r²SCAN run on InGaZnO4 (amorphous), O atom (neighbours Zn at 1.86 Å (which has 3 O), In at 2.04 Å (5 O), In at 2.10 Å (5 O); 3.3 Å from the defect) at an O vacancy (charge +2; the missing O was bonded to 2 In and 1 Ga; nearest metals In at 2.3 Å, Ga at 2.9 Å, In at 3.0 Å, Ga at 3.7 Å and Ga at 3.8 Å) (remark: not checked against measurements; a learned potential made the glass; without the cell's charged background, about 0.2 eV higher per unit of positive charge; with the core hole its sign may differ) finished: initial-state chemical shift of the O 1s binding energy from its mean in the defect-free film = 0.03 eV, ΔEB(O 1s, initial state) with respect to the same site in the defect-free cell = 0.65 eV
r²SCAN+rVV10 run on Mg-alloyed SrTiO3 perovskite with 1 Mg on the Sr sublattice per 8 formula units, stress-free, space group Amm2 (remark: not checked against measurements) finished: maximum displacement of oxygen atoms from their ideal sites = 0.36 Å
r²SCAN+rVV10//rev-vdW-DF2 run on N2O adsorbed on Ru(0001) precovered with 7.9 CO per nm², 1.02 nm² cell (remark: the same calculation in rev-vdW-DF2 missed its lab check on clean surfaces) finished: adsorption energy (negative values indicate binding) = -1.08 eV
transition-state theory on HSE06-D3(BJ)//r²SCAN+rVV10 run on amorphous Al2O3 with 7.2 OH/nm², reaction O-H* + MoO2Cl2 → O-MoO2Cl* + HCl at a full inhibitor layer of 1,2-ethanedithiol (bound by ethanedithiol + OH* → C2H5S2* + H2O; 2.7 per nm²), 1.11 nm² cell, gas at 10 Pa (remark: not checked against measurements; one patch of a glass that a learned potential made; the slab has a lower form; with estimated vibrations) finished: log10 of the site-normalized net reaction rate in s⁻¹ at 250 °C, with competing channels neglected = -7.9, log10 of the site-normalized net reaction rate in s⁻¹ at 400 °C, with competing channels neglected = -6.5, log10 of the site-normalized net reaction rate in s⁻¹ at 550 °C, with competing channels neglected = -5.5
HSE run on an O vacancy with added 2 F near the interface of amorphous Al2O3 on amorphous In3GaZn2O8, 0.4 Å into the amorphous In3GaZn2O8 from interface 1 (remark: one site in one model; not checked against measurements) finished: binding energy of 2 F relative to free atoms (positive = bound), in charge state 0 before and after = 9.75 eV
rev-vdW-DF2//r²SCAN+rVV10 run on amorphous Ta2O5 with 4.7 OH/nm², reaction O-H* + HfCl4 → O-HfCl3* + HCl at a full inhibitor layer of acetic acid (bound by AcOH + OH* → C2H3O2* + H2O; 3.9 per nm²), less one molecule per cell,, 1.27 nm² cell (remark: not checked against measurements; one patch of a glass that a learned potential made; the slab has a lower form) finished: apparent activation energy relative to the separated reactants = -1.27 eV, barrier height measured from the adsorbed state = 0.43 eV, ETS(inhibited) − ETS(uninhibited), each at its best site = -0.13 eV
r²SCAN run on beta-Ga2O3, Mn substituting for Ga, on the Ga site with 6 O neighbours at a mean 2.00 Å, net spin 3 μB at charge +1 and 4 μB at charge 0 (remark: the host also self-traps holes; such energies were too low in their lab check) finished: vertical emission energy for radiative capture of a hole by the defect in charge state 0 = 0.72 eV
r²SCAN run on Zr (space group P6_3/mmc), Ni impurity (remark: this method missed its lab check) finished: equilibrium Ea for interstitial diffusion, from the ground-state site = 0.29 eV
LAK + Boltzmann transport with a constant mean free path run on ScIr3Si7 (space group R-3c), r2SCAN structure (remark: not checked against measurements; its Fermi surface is small, so slight doping could change this greatly) finished: three-axis average of the transverse orbital MR at a field-mean free path product of 100 T nm = 2.5 %, three-axis average of the transverse orbital MR at a field-mean free path product of 1000 T nm = 180 %, orbital LMR at B × MFP = 100 T nm (mean of three axes) = 0.47 %, orbital LMR at B × MFP = 1000 T nm (mean of three axes) = 11 %
optB88-vdW//rev-vdW-DF2 run on CH3NH2 adsorbed on the Mo(110) surface (remark: the same calculation in rev-vdW-DF2 missed its lab check) finished: adsorption energy (negative values indicate binding) = -1.30 eV, E_form (ref. CH4(g), NH3(g), H2(g)) = -0.27 eV
scalar-relativistic CCSD(T) run on pair of neutral H and Re atoms in vacuum, lowest electronic state found, classical scattering by the repulsive part of the potential, by centre-of-mass energy (remark: not checked against measurements) finished: transport cross section at 100 eV = 1.19 Å², transport cross section at 300 eV = 0.585 Å², transport cross section at 1000 eV = 0.227 Å², transport cross section at 3000 eV = 0.0840 Å²
r²SCAN on r²SCAN+rVV10 geometries run on silanol-terminated SiO2 (α-cristobalite, (101) face) with 4.9 single ≡Si–OH sites per nm², surface O atom (bonded to H and Si, and to Ti of the adsorbate; 0.1 Å above the adsorbate-free surface's top heavy atom) beside intact adsorbed Ti(OEt)4, coverage 0.61 per nm² finished: O Bader charge (ground state) = -1.49 e, Bader charge of O with the core hole (hole charge included) = -1.04 e
ωB97M-V without VV10//ωB97X-D3(BJ) run on gaseous AsO, name: arsenic monoxide (remark: not checked against measurements) finished: average static electronic dipole polarizability = 4.78 Å³
HSE run on 3C-SiC (space group F-43m), Mn substituting for C (remark: this method missed its lab check) finished: upper limit of the stable charge-state range = 2 e, lowest thermodynamically stable charge state = 0.00 e
r²SCAN-D4//PBE0-D3(BJ) run on gas-phase reaction SiF3(NHEt) → SiHF3 + HN=CHMe (remark: not checked against measurements) finished: single-step enthalpy barrier at 298 K = 286.0 kJ/mol
one-shot HSE06 on r²SCAN+rVV10 orbitals and geometries run on isolated slab with 6 metal-atom layers built from bulk non-polar Pbcn ZrO2 in the (001) orientation, indexed on a 5.0 × 5.6 × 5.2 Å cell, with 1 H2O taken up on each face per 28 Å² cell (remark: the same calculation in r2SCAN+rVV10 missed its lab check; the Pbcn crystal isn't quite a minimum; it may have no barrier to the lower form; only metastable) finished: surface formation energy (mean of both faces, relative to the crystal and free H2O at 0 K) = 0.80 J/m²
LDA on r²SCAN+rVV10 geometries run on free-standing (001) slab of tetragonal (P42/nmc) HfO2 with 4 cation layers, indexed on a 3.6 × 3.6 × 5.2 Å cell, with 2 H2O taken up on each face per 25 Å² cell (remark: the same calculation in r2SCAN+rVV10 missed its lab check; the film left that phase as it relaxed, and what it became depends on the search) finished: E_ads per H2O on the clean slab (negative if exothermic) = -1.868 eV
DD-r²SCAN run on diamond (C), substitutional Sb impurity, net spin 0 μB at charge +1 and 1 μB at charge 0 (remark: such values missed their lab check) finished: Eem for electron capture at q = +1 (vertical, if radiative) = 0.19 eV, vertical excitation energy from the defect level to the CBM, initial charge state 0 = 0.54 eV, vertical emission energy for radiative capture of a hole by the defect in charge state 0 = 5.04 eV, vertical optical ionization energy, hole to the valence band, initial charge state +1 = 5.39 eV
LAK on r²SCAN geometries run on N-site-doped GaN (P63mc, [O]/([O]+[N]) = 6.25%, N_O = 2.7×10²¹ cm⁻³), periodic array of neutral dopants, at the undoped r2SCAN lattice, no spin-orbit coupling (remark: not checked against measurements; the Fermi level is uncertain) finished: Fermi energy measured from the bottom of the conduction band = 1.797 eV
PBEsol on HSE06 geometries run on HfO2/SiO2 on Si(001) (model 2), model's only Hf atom bonded to five O in the amorphous HfO2 in a stack (remark: atoms' shifts narrowly missed their lab check; one small model of the interface; the frozen core made Hf's shifts 21% too large in test molecules) finished: Hf 4f ΔBE (initial state) vs. the a-HfO2 interior average = 0.53 eV
LAK ΔSCF on r²SCAN geometries run on In2O3 (amorphous), hydroxyl's O at interstitial H (charge -1; with two electrons trapped on metals) (remark: a learned potential made the glass; most sites may ionize in a larger cell; some sites aren't minima in HSE06; most sites include a lasting rearrangement of the glass; most sites are probably less stable than at charge +1) finished: site-to-site variation (1σ) in the O 1s core-level shift across 16 sites = 0.27 eV
transition-state theory on PBE0-D3(BJ) run on gas-phase reaction Si(NEtMe)4 + NH3 → Si(NH2)(NEtMe)3 + HNEtMe (remark: not checked against measurements; the barrier from the reactants' complex may be much higher) finished: lg(k′/s⁻¹) at 200 °C and 100 Pa coreactant partial pressure, pseudo-first-order = -16.7, lg(k′/s⁻¹) at 300 °C and 100 Pa coreactant partial pressure, pseudo-first-order = -13.5, lg(k′/s⁻¹) at 400 °C and 100 Pa coreactant partial pressure, pseudo-first-order = -11.3
scalar-relativistic r²SCAN run on pair of neutral He and Ca atoms in vacuum, lowest electronic state found finished: energy spacing of the two most stable electronic configurations identified at an interatomic distance of 1.3 Å = 0.81 eV, energy spacing of the two most stable electronic configurations identified at an interatomic distance of 1.4 Å = 0.79 eV, energy spacing of the two most stable electronic configurations identified at an interatomic distance of 1.5 Å = 0.79 eV, energy spacing of the two most stable electronic configurations identified at an interatomic distance of 1.6 Å = 0.79 eV, energy spacing of the two most stable electronic configurations identified at an interatomic distance of 1.8 Å = 0.83 eV, energy spacing of the two most stable electronic configurations identified at an interatomic distance of 2 Å = 0.88 eV
r²SCAN+rVV10 run on 180° domain wall parallel to (31-40) in AlN (wurtzite, P6_3mc), an IDB* with a kink every 3½ cells, whose step moves those kinks, at +5% biaxial strain across the polar axis (remark: this method missed its lab check) finished: expansion perpendicular to the domain wall = 4 pm
GGA-PBEsol run on Al3Zr (space group I4/mmm), randomly distributed substitutional Al on Zr sites, D023 structure, 5.8 per 100 lattice sites, or 23% of the Zr sites finished: ρ_calc = 3.85 g/cm³, volume dilatation referred to a perfect lattice of as many sites (uncertain by no less than 0.5 percentage points) = -0.4 %
optB88-vdW//rev-vdW-DF2 run on IrI3 adsorbed on the Ir(111) surface (remark: the same calculation in rev-vdW-DF2 missed its lab check) finished: adsorption energy (negative values indicate binding) = -6.01 eV, formation energy E_f with respect to solid iridium and gaseous HI and H2 = -4.29 eV
LDA on r²SCAN geometries run on Si (space group Fd-3m), γ-line for a rigid shift of 1/2[1-10] on the (111) plane, in the shuffle set, under 2% tensile biaxial strain in the plane (remark: not checked against measurements) finished: unstable stacking-fault energy, also relaxed sideways = 1507 mJ/m²
r²SCAN+rVV10 run on (001) CuCl2, reaction Cu* + 2 Cl* + 2 HCOOH(g) → Cu vacancy + Cu(HCOO)2(g) + 2 HCl(g) at a top Cu atom (originally bonded to 4 Cl), 1.67 nm² cell (remark: this method missed its lab check on which materials etch; a lower magnetic state may exist) finished: overall reaction energy per removed atom = 3.72 eV
r²SCAN run on MoC (space group P-6m2), Mo migration by the vacancy mechanism, self-diffusion finished: defect-induced volume change upon relaxation, lowest-energy state = -2.2 Å³, V_rel (saddle point) = 0.4 Å³
r²SCAN-D4//ωB97X-D3(BJ) run on gas-phase dissociative ionization e⁻ + RhCp(OH2) → Rh(OH2)⁺ + Cp + 2 e⁻ (remark: not checked against measurements; a structure keeps a stray imaginary mode) finished: thermochemical threshold at 0 K = 9.89 eV
HSE06-D3(BJ)//r²SCAN+rVV10 run on clean Ge0.875Sn0.125(001)-(2×1) strained to Ge (−1.9%), reaction BH3(g) → BH2* + H* (dissociative adsorption) at the two atoms of one dimer (bare Ge and bare Ge), 2.56 nm² cell (remark: not checked against measurements; one random arrangement of the alloy) finished: E_ads of the unreacted molecule (negative = bound) = -1.42 eV
RPBE ΔSCF on r²SCAN+rVV10 geometries run on gaseous bis(cyclopentadienyl)dimethylhafnium (HfCp2Me2), C atom (bonded to H, 2 C and Hf; one of 10 alike), isolated molecule (remark: its lab check passed, but lacked some of these elements) finished: C 1s XPS binding energy on the vacuum scale with single-line experimental calibration = 290.07 eV, shift in C 1s core ionisation energy relative to carbon attached to 4 H in CH4 gas = -0.77 eV